TaSi2 (tantalum disilicide) (P6222), tungsten-for-silicon substitution / PBEsol on r2SCAN geometries (remark: not checked against measurements) / E_sol(W), μ_W = E_bulk(W), μ_Si = E_bulk(Si) 2.72 eV
amorphous In-Ga oxide (In:Ga = 1:5), O atom (bonded to 1 In and 2 Ga at 1.84 to 2.11 Å), defect-free, quenched sample 1 / r2SCAN with semicore states (remark: such values missed their lab check; a learned potential made the glass) / ¹⁷O NMR quadrupolar coupling parameter C_Q 5.61 MHz